Relaxed structures from a DFT study of these cases:
- (diisopropylamino)silane adsorbed on a full inhibitor layer of butanethiol (bound by BuSH → C4H9S* + ½ H2; 6.1 per nm²) on bare W(110)
- the reaction SiH3(NiPr2) → SiH2(NiPr2)* + H* (SiH3(NiPr2) = (diisopropylamino)silane) at a full inhibitor layer of butanethiol (bound by BuSH → C4H9S* + ½ H2; 6.1 per nm²) on bare W(110)
- the reaction SiH3(NiPr2) → SiH3* + NiPr2* (SiH3(NiPr2) = (diisopropylamino)silane) at a full inhibitor layer of butanethiol (bound by BuSH → C4H9S* + ½ H2; 6.1 per nm²) on bare W(110)
- the reaction [C4H9S]* + SiH3(NiPr2) → NiPr2* + [C4H9S]SiH3 (SiH3(NiPr2) = (diisopropylamino)silane) at a full inhibitor layer of butanethiol (bound by BuSH → C4H9S* + ½ H2; 6.1 per nm²) on bare W(110)
- (diisopropylamino)silane adsorbed on a full inhibitor layer of butanethiol (bound by BuSH → C4H9S* + ½ H2; 6.1 per nm²), less one molecule per cell, on bare W(110)
- the reaction SiH3(NiPr2) → SiH2(NiPr2)* + H* (SiH3(NiPr2) = (diisopropylamino)silane) at a full inhibitor layer of butanethiol (bound by BuSH → C4H9S* + ½ H2; 6.1 per nm²), less one molecule per cell, on bare W(110)
- the reaction [C4H9S]* + SiH3(NiPr2) → NiPr2* + [C4H9S]SiH3 (SiH3(NiPr2) = (diisopropylamino)silane) at a full inhibitor layer of butanethiol (bound by BuSH → C4H9S* + ½ H2; 6.1 per nm²), less one molecule per cell, on bare W(110)
- the reaction SiH3(NiPr2) → SiH3* + NiPr2* (SiH3(NiPr2) = (diisopropylamino)silane) at a full inhibitor layer of butanethiol (bound by BuSH → C4H9S* + ½ H2; 6.1 per nm²), less one molecule per cell, on bare W(110)

They can include metastable forms and reference structures, such as a clean host or a free molecule. Learned potentials proposed many of the starting structures, and made any amorphous part.

A slab (C32H72S8W84), relaxed in r2SCAN+rVV10 with the first 42 atoms held:
196
Lattice="12.9382 0 0 -5.9863 11.47 0 0 0 27.5" pbc="T T F"
W 3.862 0.273 6
W 11.586 0.819 6
W 6.373 1.365 6
W 1.159 1.912 6
W 8.883 2.458 6
W 3.669 3.004 6
W -1.545 3.55 6
W 6.179 4.096 6
W 0.965 4.643 6
W 8.69 5.189 6
W 3.476 5.735 6
W -1.738 6.281 6
W 5.986 6.827 6
W 0.772 7.374 6
W 8.497 7.92 6
W 3.283 8.466 6
W -1.931 9.012 6
W 5.793 9.558 6
W 0.579 10.104 6
W -4.635 10.651 6
W 3.09 11.197 6
W 0 0 8.235
W 7.724 0.546 8.235
W 2.51 1.092 8.235
W 10.235 1.639 8.235
W 5.021 2.185 8.235
W -0.193 2.731 8.235
W 7.531 3.277 8.235
W 2.317 3.823 8.235
W 10.042 4.37 8.235
W 4.828 4.916 8.235
W -0.386 5.462 8.235
W 7.338 6.008 8.235
W 2.124 6.554 8.235
W -3.09 7.101 8.235
W 4.635 7.647 8.235
W -0.579 8.193 8.235
W 7.145 8.739 8.235
W 1.931 9.285 8.235
W -3.283 9.832 8.235
W 4.441 10.378 8.235
W -0.772 10.924 8.235
W 3.289 8.464 10.448
W -4.617 10.643 10.441
W 3.855 0.278 10.458
W 11.599 0.818 10.484
W 6.372 1.354 10.459
W 1.159 1.926 10.496
W 8.868 2.462 10.454
W 3.67 3.006 10.489
W -1.565 3.544 10.479
W 6.167 4.098 10.459
W 0.959 4.619 10.469
W 8.692 5.188 10.455
W 3.464 5.731 10.488
W -1.739 6.278 10.473
W 5.981 6.83 10.468
W 0.783 7.366 10.483
W 8.487 7.917 10.457
W -1.919 8.998 10.461
W 5.793 9.565 10.487
W 0.582 10.101 10.466
W 3.099 11.203 10.498
W 7.707 0.526 12.645
W 2.526 1.068 12.647
W 7.512 3.271 12.611
W 10.029 4.369 12.64
W 4.823 4.937 12.631
W 2.138 6.562 12.607
W -0.582 8.187 12.644
W 7.15 8.748 12.62
W -3.294 9.815 12.645
W -0.776 10.914 12.639
W 10.189 1.656 12.74
W 5.018 2.169 12.668
W -0.191 2.775 12.683
W -0.41 5.459 12.657
W 7.342 6.006 12.658
W -3.105 7.098 12.655
W 4.627 7.634 12.695
W 1.919 9.259 12.685
W 4.394 10.332 12.658
W -5.965 11.442 12.662
W 2.312 3.803 12.805
S 11.344 0.308 14.401
S 9.012 3.007 14.513
S 4.256 3.54 14.536
S -1.484 6.739 14.472
S 6.354 7.281 14.482
S 0.802 10.527 14.46
S -3.921 11.103 14.623
S 1.014 2.933 14.764
H 4.191 0.243 15.628
H 6.017 4.721 15.713
H 9.251 5.081 15.722
H 1.321 5.16 15.665
H 8.161 8.369 15.655
H -1.029 8.731 15.789
H 3.312 10.571 15.84
H 7.442 0.856 15.948
C 7.127 8.159 15.946
C 3.163 0.237 16
H 11.684 2.044 15.956
H 10.653 4.02 15.958
C 9.562 4.06 15.965
C 0.778 4.279 16.019
C 5.041 4.341 16.028
H 0.192 7.453 16.012
C -0.878 7.664 15.981
H 6.59 9.106 16.036
C 11.265 1.046 16.097
H -0.285 4.528 16.054
C 1.311 11.257 16.127
H 2.841 1.272 16.151
H 1.908 8.566 16.242
H 10.196 1.131 16.286
H 4.39 5.191 16.257
H 4.322 8.415 16.64
C 2.556 10.563 16.636
H 0.448 11.112 16.784
H 0.124 0.315 16.99
H 5.935 2.635 16.978
H 7.642 6.413 17.087
C 2.338 9.124 17.078
C 11.986 0.301 17.192
C 5.138 3.361 17.181
C -1.585 7.191 17.232
C 7.031 7.317 17.203
H -2.648 7.462 17.183
H -2.506 9.92 17.165
H 5.687 10.722 17.217
H 4.217 2.774 17.252
H 2.354 3.534 17.263
C 8.978 3.568 17.275
H 7.896 3.735 17.278
H -1.551 6.098 17.273
H 5.999 6.977 17.343
C -3.008 10.888 17.266
H 9.122 2.486 17.373
C 1.291 3.781 17.357
H -4.072 10.662 17.408
C 3.639 8.454 17.493
H 2.967 11.144 17.474
H 0.787 2.84 17.615
H 3.474 7.427 17.831
H 1.608 9.099 17.895
H 1.654 5.702 18.247
H 8.525 8.382 18.337
H 4.133 8.997 18.305
H 4.55 0.417 18.357
H 11.795 2.047 18.441
H 10.709 4.143 18.404
H 9.436 5.342 18.404
C 7.473 8.094 18.441
H -0.958 8.855 18.442
C 3.491 0.167 18.494
C 11.684 0.96 18.54
H 2.965 1.128 18.548
C 5.384 4.061 18.515
C 9.62 4.265 18.471
H 6.303 4.653 18.461
C 1.101 4.786 18.486
H 0.045 5.073 18.536
H 0.102 7.471 18.524
C -0.952 7.761 18.498
H 6.91 9.033 18.482
H 4.577 4.785 18.687
H 10.631 0.789 18.79
H 0.687 0.686 19.449
H 6.248 2.344 19.521
C 12.577 0.464 19.666
C 5.458 3.083 19.681
H 7.833 6.384 19.732
C 7.266 7.318 19.735
H 4.519 2.537 19.793
C 9.131 3.737 19.811
H 2.601 3.958 19.816
C 1.546 4.24 19.835
C -1.642 7.293 19.772
H -2.701 7.561 19.774
H -2.067 9.981 19.835
C -2.683 10.88 19.802
H 6.502 10.853 19.798
H 9.324 2.665 19.903
H 8.057 3.891 19.928
H -1.579 6.206 19.872
H 6.211 7.063 19.869
H -3.723 10.568 19.93
H 0.972 3.347 20.1
H 12.325 0.938 20.617
H 5.664 3.594 20.624
H 9.631 4.24 20.642
H 1.411 4.974 20.633
H 7.585 7.897 20.604
H 3.574 0.028 20.66
H -1.185 7.734 20.66

A slab (C38H89NS8SiW84), relaxed in r2SCAN+rVV10 with the first 42 atoms held:
221
Lattice="12.9382 0 0 -5.9863 11.47 0 0 0 32.5" pbc="T T F"
W 3.862 0.273 6
W 11.586 0.819 6
W 6.373 1.365 6
W 1.159 1.912 6
W 8.883 2.458 6
W 3.669 3.004 6
W -1.545 3.55 6
W 6.179 4.096 6
W 0.965 4.643 6
W 8.69 5.189 6
W 3.476 5.735 6
W -1.738 6.281 6
W 5.986 6.827 6
W 0.772 7.374 6
W 8.497 7.92 6
W 3.283 8.466 6
W -1.931 9.012 6
W 5.793 9.558 6
W 0.579 10.104 6
W -4.635 10.651 6
W 3.09 11.197 6
W 0 0 8.235
W 7.724 0.546 8.235
W 2.51 1.092 8.235
W 10.235 1.639 8.235
W 5.021 2.185 8.235
W -0.193 2.731 8.235
W 7.531 3.277 8.235
W 2.317 3.823 8.235
W 10.042 4.37 8.235
W 4.828 4.916 8.235
W -0.386 5.462 8.235
W 7.338 6.008 8.235
W 2.124 6.554 8.235
W -3.09 7.101 8.235
W 4.635 7.647 8.235
W -0.579 8.193 8.235
W 7.145 8.739 8.235
W 1.931 9.285 8.235
W -3.283 9.832 8.235
W 4.441 10.378 8.235
W -0.772 10.924 8.235
W 8.852 2.464 10.429
W 8.692 5.184 10.45
W 8.495 7.916 10.448
W -4.616 10.64 10.448
W 3.863 0.272 10.467
W 11.575 0.819 10.472
W 6.369 1.359 10.463
W 1.162 1.913 10.527
W 3.661 3.001 10.484
W -1.538 3.547 10.488
W 6.168 4.101 10.457
W 0.955 4.638 10.519
W 3.476 5.711 10.478
W -1.743 6.287 10.455
W 5.984 6.829 10.465
W 0.77 7.376 10.466
W 3.29 8.461 10.462
W -1.915 9.005 10.461
W 5.795 9.575 10.492
W 0.576 10.109 10.468
W 3.098 11.19 10.479
W 2.543 1.082 12.634
W 10.126 1.651 12.592
W 5.008 2.189 12.634
W 7.535 3.289 12.642
W 10.016 4.389 12.649
W 4.857 4.914 12.609
W 7.346 6.01 12.646
W -3.089 7.086 12.648
W 7.182 8.724 12.623
W -3.258 9.814 12.622
W 7.705 0.562 12.681
W -0.277 2.628 12.72
W -0.398 5.429 12.663
W 2.22 6.594 12.706
W 4.674 7.633 12.667
W -0.561 8.193 12.655
W 1.954 9.278 12.652
W 4.467 10.386 12.666
W -0.748 10.922 12.686
W -5.871 11.371 12.726
W 2.294 3.875 12.894
H 2.407 5.426 14.054
S 11.55 0.897 14.332
S 4.142 3.458 14.536
S 0.343 4.074 14.517
S 6.404 7.282 14.5
H 2.014 9.389 14.467
S -4.176 11.055 14.549
S 8.958 3.373 14.648
S -1.721 7.249 14.642
S 0.547 11.267 14.734
H 4.287 9.256 14.818
Si 1.893 7.83 14.896
H 3.377 1.22 15.483
H 0.554 7.532 15.467
H 8.318 8.212 15.615
H 6.494 2.033 15.727
H 5.911 4.618 15.668
H 3.421 10.557 15.671
H 4.376 5.499 15.835
H -2.728 9.163 15.755
C 4.178 9.777 15.781
C 2.445 0.798 15.856
H 1.703 1.6 15.881
C 4.852 4.517 15.917
H 9.635 5.32 15.931
C 7.268 8.187 15.911
H 6.883 9.207 15.899
H 7.883 5.096 15.98
C -1.905 8.501 16.019
H -0.979 9.083 16.032
H 5.139 10.223 15.998
C 6.226 1.032 16.072
C 11.284 1.323 16.128
H 11.377 2.406 16.12
C 8.841 4.583 16.074
H -1.303 4.31 16.235
C -0.238 4.556 16.213
H -0.168 5.643 16.171
H 5.158 0.997 16.293
H 10.227 1.082 16.253
N 2.583 8.09 16.516
C 3.795 8.808 16.874
H 4.62 8.095 17.003
H 8.097 0.802 17.102
H 0.224 1.022 17.145
H 1.229 6.677 17.118
H -2.447 10.947 17.124
C 2.63 0.081 17.182
C 12.125 0.704 17.221
H 4.925 2.8 17.185
H 6.06 6.988 17.209
H -3.061 7.161 17.223
C 7.031 7.487 17.237
H 6.162 11.086 17.154
C 7.04 0.564 17.271
H 9.864 3.174 17.331
C 4.632 3.846 17.26
H 1.59 4.244 17.276
C -2.143 7.75 17.318
H -4.183 10.845 17.337
H 0.996 10.941 17.313
H 0.482 2.892 17.362
C 8.978 3.814 17.379
C 0.532 3.981 17.375
H 7.766 6.693 17.364
H 8.133 3.126 17.478
H 3.565 3.841 17.499
H -1.335 7.023 17.466
C 1.912 7.374 17.608
H 3.332 5.784 17.821
H 0.469 8.948 17.849
H 2.86 10.325 18.109
H 3.522 1.743 18.217
H 6.486 4.276 18.241
H 6.411 9.275 18.23
C 3.699 9.636 18.161
H 5.341 5.578 18.338
H 4.607 10.227 18.254
C 2.721 1.022 18.382
H 1.805 1.617 18.445
C 5.426 4.494 18.393
C 2.843 6.52 18.449
C 7.07 8.428 18.435
H -3.079 9.328 18.423
H 9.986 5.317 18.531
C 1.027 8.262 18.483
H 8.072 8.848 18.539
H 10.46 0.936 18.562
C 6.577 1.131 18.605
C 11.538 1.13 18.571
H 6.674 2.218 18.599
C 9.096 4.689 18.624
C -2.251 8.637 18.553
H -1.361 9.264 18.639
H 5.508 0.924 18.717
H 11.64 2.214 18.666
C -0.008 4.506 18.705
H 8.251 5.378 18.679
H 0.103 5.593 18.726
H -1.086 4.322 18.755
H 3.615 7.1 18.954
H 0.315 7.649 19.039
H 3.61 9.046 19.071
H 2.277 5.999 19.222
H 1.588 8.84 19.213
C 2.954 0.308 19.708
H 8.4 0.753 19.725
H 5.604 7.455 19.706
C 6.648 7.773 19.744
H -2.064 11.275 19.726
C 12.167 0.449 19.778
H 0.307 0.605 19.807
C 7.326 0.565 19.803
H 1.758 3.966 19.847
C 4.984 4.043 19.779
H -3.395 7.294 19.815
C -2.456 7.851 19.84
H 6.005 10.842 19.768
H 5.007 2.956 19.883
H 9.983 3.171 19.907
C 0.671 3.891 19.921
C 9.156 3.885 19.916
H -3.793 11.016 19.896
H 1.198 10.955 19.88
H 0.428 2.832 20.019
H 3.962 4.371 19.981
H 7.249 6.887 19.964
H -1.653 7.125 20
H 8.235 3.315 20.065
H 2.931 1.017 20.54
H 5.626 4.468 20.554
H 6.756 8.461 20.586
H 11.748 0.843 20.707
H 6.978 1.015 20.736
H -2.484 8.513 20.709
H 0.36 4.388 20.842
H 9.288 4.538 20.782

A slab (C38H89NS8SiW84), relaxed in r2SCAN+rVV10 with the first 42 atoms held:
221
Lattice="12.9382 0 0 -5.9863 11.47 0 0 0 32.5" pbc="T T F"
W 3.862 0.273 6
W 11.586 0.819 6
W 6.373 1.365 6
W 1.159 1.912 6
W 8.883 2.458 6
W 3.669 3.004 6
W -1.545 3.55 6
W 6.179 4.096 6
W 0.965 4.643 6
W 8.69 5.189 6
W 3.476 5.735 6
W -1.738 6.281 6
W 5.986 6.827 6
W 0.772 7.374 6
W 8.497 7.92 6
W 3.283 8.466 6
W -1.931 9.012 6
W 5.793 9.558 6
W 0.579 10.104 6
W -4.635 10.651 6
W 3.09 11.197 6
W 0 0 8.235
W 7.724 0.546 8.235
W 2.51 1.092 8.235
W 10.235 1.639 8.235
W 5.021 2.185 8.235
W -0.193 2.731 8.235
W 7.531 3.277 8.235
W 2.317 3.823 8.235
W 10.042 4.37 8.235
W 4.828 4.916 8.235
W -0.386 5.462 8.235
W 7.338 6.008 8.235
W 2.124 6.554 8.235
W -3.09 7.101 8.235
W 4.635 7.647 8.235
W -0.579 8.193 8.235
W 7.145 8.739 8.235
W 1.931 9.285 8.235
W -3.283 9.832 8.235
W 4.441 10.378 8.235
W -0.772 10.924 8.235
W 8.85 2.466 10.431
W 8.686 5.186 10.446
W 8.493 7.913 10.445
W -4.616 10.637 10.44
W 3.865 0.269 10.467
W 11.58 0.821 10.484
W 6.369 1.356 10.463
W 1.154 1.918 10.524
W 3.661 3.002 10.482
W -1.554 3.541 10.471
W 6.164 4.101 10.452
W 0.95 4.629 10.506
W 3.47 5.713 10.475
W -1.736 6.27 10.473
W 5.98 6.832 10.468
W 0.781 7.375 10.469
W 3.292 8.464 10.468
W -1.912 9.001 10.458
W 5.794 9.572 10.499
W 0.582 10.109 10.474
W 3.103 11.191 10.486
W 2.547 1.071 12.637
W 10.111 1.674 12.614
W 5.003 2.193 12.635
W 7.524 3.292 12.626
W 10.027 4.387 12.648
W 4.831 4.928 12.609
W -0.45 5.447 12.633
W 7.345 6.004 12.648
W -3.092 7.086 12.643
W -0.566 8.222 12.643
W 7.174 8.722 12.625
W -3.263 9.804 12.62
W 7.711 0.549 12.677
W -0.234 2.682 12.717
W 2.184 6.565 12.684
W 4.654 7.625 12.68
W 1.949 9.252 12.671
W 4.463 10.394 12.678
W -0.74 10.922 12.707
W -5.863 11.365 12.71
W 2.282 3.798 12.875
H 1.311 5.351 13.752
S 11.509 0.798 14.297
S 4.188 3.528 14.512
S 6.404 7.269 14.511
H 1.958 9.328 14.514
S 8.973 3.323 14.609
S -1.616 7.078 14.559
S -4.097 11.028 14.555
S 0.895 3.056 14.823
H 4.356 9.289 14.793
S 0.591 11.302 14.771
Si 2.014 7.77 14.924
H 6.8 2.121 15.519
H 0.712 7.369 15.535
H 3.79 0.537 15.589
H 8.304 8.255 15.617
H 3.411 10.569 15.603
H 6.03 4.405 15.73
H 0.568 5.311 15.73
H -2.57 8.939 15.731
C 4.208 9.834 15.738
C 2.76 0.478 15.938
C 6.342 1.229 15.949
H -0.847 4.294 15.938
H 9.676 5.279 15.864
H 4.619 5.47 15.876
C 7.262 8.172 15.931
H 6.83 9.173 15.949
H 5.274 1.406 16.035
H 2.324 1.478 15.95
H 11.413 2.382 16.008
C 0.245 4.311 16.019
C 4.961 4.435 15.951
C -1.782 8.243 16.023
H 5.139 10.334 15.955
C 11.309 1.302 16.075
C 8.93 4.51 16.068
H 7.941 4.971 16.05
H -0.837 8.788 16.09
H 10.257 1.076 16.256
N 2.761 8.036 16.515
C 3.888 8.881 16.857
H 0.292 1.063 16.996
H 4.773 8.257 17.028
C 12.204 0.729 17.15
H 4.583 2.695 17.147
H 1.824 6.295 17.11
H 6.251 11.109 17.124
H 8.021 0.738 17.2
H -3.049 6.949 17.165
H 6.158 6.873 17.245
C 6.938 0.884 17.302
H 10.207 3.32 17.306
C 9.2 3.74 17.348
C 4.622 3.776 17.276
C 7.092 7.442 17.255
C -2.089 7.456 17.285
H -2.638 10.414 17.294
C -3.347 11.239 17.272
H 8.527 2.88 17.396
C 0.719 3.93 17.414
H -1.342 6.664 17.384
H 7.887 6.703 17.368
H -4.341 10.795 17.382
H 0.654 2.849 17.54
H 1.782 4.167 17.506
H 0.681 10.233 17.507
H 3.62 4.068 17.592
C 2.307 7.145 17.597
H 4.242 6.214 17.796
H -0.751 11.169 17.834
H 0.369 8.015 17.935
H 6.811 1.754 17.956
H 2.816 10.389 17.965
C 0.33 11.147 17.991
H 6.601 3.699 18.07
C 3.689 9.754 18.102
H 4.558 10.399 18.215
H 3.847 1.237 18.282
H 6.259 9.087 18.34
C 2.906 0.706 18.449
C 5.629 4.093 18.374
H -1.114 4.36 18.448
H 0.01 5.685 18.413
C 3.443 6.572 18.433
H 7.997 8.988 18.448
C 11.667 1.191 18.509
H 2.137 1.487 18.47
C -0.051 4.606 18.537
H 5.769 5.171 18.467
C 1.267 7.793 18.505
C 7.087 8.383 18.455
H -1.282 9.011 18.535
H 10.591 0.993 18.551
H -1.174 2.276 18.576
C 9.074 4.551 18.633
H 9.836 5.332 18.639
C -2.117 8.306 18.558
H -3.018 8.917 18.559
H 8.111 5.063 18.656
H 1.631 8.719 18.938
H 3.074 5.734 19.027
H 3.578 9.203 19.033
H 3.863 7.298 19.13
H 1.009 7.129 19.333
C 0.628 11.123 19.485
C 12.351 0.548 19.705
H 0.473 0.798 19.734
H 5.135 2.435 19.686
C 5.231 3.522 19.728
H 6.284 10.929 19.674
H 1.704 11.145 19.678
H 6.034 7.083 19.84
C 6.958 7.664 19.792
H -2.127 10.82 19.846
C -3.008 11.461 19.792
H 8.473 2.882 19.883
H 10.202 3.226 19.939
C 9.213 3.688 19.881
C 0.458 4.221 19.919
H -1.19 6.873 19.911
C -2.065 7.523 19.865
H 6.18 0.524 19.983
H 1.507 4.502 20.044
H -2.949 6.899 19.999
H 7.788 6.974 19.953
H 0.225 10.23 19.97
H -3.883 10.826 19.959
H 0.39 3.142 20.082
H 4.267 3.921 20.053
H 5.97 3.763 20.495
H 3.035 0.705 20.618
H 11.903 0.889 20.64
H 6.95 8.372 20.624
H -0.114 4.712 20.71
H -2.019 8.206 20.717
H 9.069 4.276 20.79
